DFT results

Crystal & Space group & System & Theory & Remark & Result \\
\hline
Ti2Nb8Ge3Si3 & P1 & neutral Ti-on-Si antisite (site 1 of 2), 32-atom cell, from the pure elements & PET-OMat-S (machine-learned potential) & - & formation energy 2.58 eV \\
Ni$_3$Mn & P6$_3$/mmc & (0001) face, 4.0 Å thick & PBEsol & doubtful & density of states within about 0.2 eV of the Fermi level 1.223 states/eV per atom; spin polarisation near the Fermi level -44.63 % \\